Task: estimate the HSE06 result for Mn on Si's site in β-Si3N4 (space group P63/m) (charge -1, spin 2, about Cs symmetry, nucleus: Si with 4 N at 1.70 to 1.74 Å, 2.99 Å from the atom with the most spin) (remark: the isotropic part lacks core polarization).
Answer: ²⁹Si a$_{iso}$ -4.69 MHz and A$_{dip}$(²⁹Si) (A∥ = A$_{iso}$ + 2A_dip) -0.79 MHz

Q: What does RPBE-D3//r²SCAN+rVV10 give for N2H4 adsorbed on bare monoclinic ZrO2(-111) (coverage 0.75 per nm², intact)?
A: The E$_{ads}$ (negative for stable adsorption) is -1.61 eV.